Computed values

| formula | symmetry | case | functional | remark | result |
|---|---|---|---|---|---|
| beta-Ga₂O₃ | C2/m | phosphorus at the gallium position, orientational average, q = +2 defects at 1x10^20 cm^-3 on fourfold (tetrahedral) Ga sites, ignoring scattering from mobile carriers | PBEsol (partly with r2SCAN force constants) + T-matrix and Boltzmann transport | the same calculation in r2SCAN missed its lab check on dopants that give free carriers; the defect's scattering is probably a little low | κL (300 K, defect IFC perturbation only) 14.4 W/m-K |
| amorphous Ga-Zn oxide (Ga:Zn = 1:1) | - | O atom (bonded to 1 Ga and 2 Zn at 1.80 to 1.96 Å), defect-free, quenched sample 2 | HSE06 on r2SCAN geometries | such values missed their lab check; a learned potential made the glass; the sign means little, as η is near 1 | ¹⁷O quadrupolar coupling constant C_Q -4.55 MHz |